Computed values

Q: What does HISS + one-dimensional multiphonon theory with HSE06 coupling give for the fluorine interstitial in m-HfO2 (total magnetization (μB): 1 for q = 0, 0 for q = -1, metastable minimum for q = 0) (remark: the host also self-traps holes; from an extrapolated curve; near or past the s-wave limit, so it only shows fast capture; such values missed their lab check badly, and real capture can be far faster)?
A: The direct nonradiative multiphonon hole capture cross section at room temperature, initial charge state -1 is 2.2e-13 cm².